First-principles data

Task: estimate the DFT-LDA result for orthorhombic perovskite barium titanium oxide.
Answer: theoretical band-gap energy 2.3 eV
Measurements on BaTiO3 (tetragonal, P4mm) find a band gap of 3.2 eV (approximate).